Calculated properties

PBE0 gives Mo1 Si6 W2 (C222) a calculated smallest direct gap of 1.716 eV.
PBEsol gives Ge1 Si4 Sn5 (R3m) a volume of 27.1 Å³ per atom.